Calculated properties

r²SCAN run on PtYb [Pm-3m] finished: ρ_calc = 15.02 g/cm³
r²SCAN run on Hf6Al2PN [C2/m] finished: enthalpy of formation = -0.87 eV/atom
HSE run on InAl4P2Sb3 [Imm2], +1.5% uniaxial deformation along [001] finished: computed band gap Eg = 1.38 eV
r²SCAN run on C10H6S2 [P-1], P = 1 GPa finished: average electron effective mass = 1.45 m_e